{"formula": "orthorhombic Al4 Mn2 Ni1 Pd1", "sg": "Pmmm", "case": "1 + 1 superlattice", "xc": "GGA-PBEsol", "energy of formation [eV/atom]": -0.51}
{"formula": "chalcopyrite ZnSiSb2", "xc": "HSE", "energy of formation [eV/atom]": -0.03}